With PBEsol, we obtain for Ni(Cu) in Ti2FePt2CuAl2 [No. 115] (1 out of 4) a density of states N(E) averaged over approximately EF ± 0.4 eV of 0.557 states/eV per atom, a spin polarisation in the vicinity of the Fermi level of 21.19 %, a total spin moment ms of the cell of 5.771 μ_B and a maximum local spin moment of 1.519 μ_B.